First-principles data

YIrRh2C (P4/mmm); hybrid DFT (HSE06) (remark: doubtful: it includes the strain energy of another functional's geometry); formation energy: -0.64 eV per atom
barium lanthanum oxide (Ba₃La₄O₉) (R-3); MACE-MPA-0 (machine-learned potential); average volume per atom: 20.2 A^3/atom